Task: estimate the HISS result for near-interface V_O, a-Al2O3 on bixbyite In2O3(001) (at a depth of 2.4 Å from interface 1 in bixbyite In2O3) (remark: one site in one model; the same calculation in HSE06 missed its lab check).
Answer: +2/0 ionization level above the VBM of bixbyite In2O3 3.45 eV